Simulation summary

| Formula | Symmetry | Case | Method | Remark | Result |
|---|---|---|---|---|---|
| wolframite-type MnMoO4 | P2/c | (110) surface, ending in 2 O over MnMo, from the bulk band edges | DFT-HSE06 | - | electron affinity 4.99 eV |
| half-Heusler SnCoTa | - | Sn-site Ga (Ga$_{\mathrm{Sn}}$) | r2SCAN with HSE06 band edges | - | charge-state transition level (-/0) referenced to the VBM 0.02 eV; charge-state transition level (-/0) under the CBM 1.50 eV |
| InLaSrO$_4$ | Pca2$_1$, No. 29 | In vacancy defect (Vac$_{\mathrm{In}}$) | r2SCAN with HSE06 band edges | further charges may be stable | luminescence band width at room temperature for capture of an electron by the defect with charge -2 0.66 eV |
| CaMg(AsO4)F | C2/c | (11-1) surface, ending in F over Mg, from the bulk band edges | DFT-HSE06 | - | VBM depth below vacuum 8.19 eV |
| (010)-oriented CrCaBaF$_7$ surface | P2/c, No. 13 | top layer half a layer of F, then 2 F | r2SCAN+U | - | sphere-integrated magnetic moment of the topmost chromium atoms 2.36 Bohr magnetons |
| InGaZnO$_4$ (IGZO) | P2/m, No. 10 | Hf–W complex (Hf$_{\mathrm{In}}$–W$_{\mathrm{In}}$), alloy with ordered site occupancy | DFT-HSE06 | Hf_In–W_In(+4) may not be converged; W_In(+3) may not be converged | association energy (Hf$_{\mathrm{In}}^{•}$ + W$_{\mathrm{In}}^{•••}$ → (Hf$_{\mathrm{In}}$–W$_{\mathrm{In}}$)$^{••••}$, energy cost of separating the pair) -0.53 eV |
| Ca$_3$SiO | Pnma, No. 62 | Si-site N (N$_{\mathrm{Si}}$) | r2SCAN with HSE06 band edges | - | E$_{ZPL}$ (hole capture, initial charge 0) 0.43 eV; relaxation energy for hole capture in charge state 0 0.30 eV |
| NbLaNaKO$_5$ | P4/nmm, No. 129 | K-site Ba (Ba$_{\mathrm{K}}$) | r2SCAN with HSE06 band edges | further charges may be stable | number of unpaired electrons in the +1 charge state 0.00; number of unpaired electrons in the 0 charge state 1 |
| beta-silicon nitride | - | B–vacancy complex (B$_{\mathrm{Si}}$–Vac$_{\mathrm{N}}$) | DFT-HSE06 | - | association energy (p-type limit, E$_F$ = E$_v$, energy cost of separating the pair) 3.25 eV; association energy (E$_F$ = E$_v$ + E$_g$/2, energy cost of separating the pair) 2.81 eV; association energy (neutral defects, energy cost of separating the pair) 4.89 eV |
| Cu$_2$CaS$_2$ | P$\bar{3}$m1, No. 164 | Ca-site Li (Li$_{\mathrm{Ca}}$), under the most favorable growth conditions for the defect | r2SCAN with HSE06 band edges | - | formation energy at the VBM for charge state 0 0.52 eV; formation energy at the VBM for charge state -1 0.58 eV |
| WMg$_3$N$_4$ | Pmn2$_1$, No. 31 | Mg-site Co (Co$_{\mathrm{Mg}}$), 4b site (0.25, 0.33, 0.5) | r2SCAN with HSE06 band edges | - | luminescence band width at room temperature for capture of an electron by the defect with charge +1 0.49 eV |
| Sb$_2$S$_3$ (antimony sulfide) | P$\bar{1}$, No. 2 | H interstitial (H$_{\mathrm{i}}$), under the most favorable growth conditions for the defect | r2SCAN+rVV10 with HSE06 band edges | further charges may be stable | defect formation enthalpy with the Fermi energy at midgap 1.15 eV |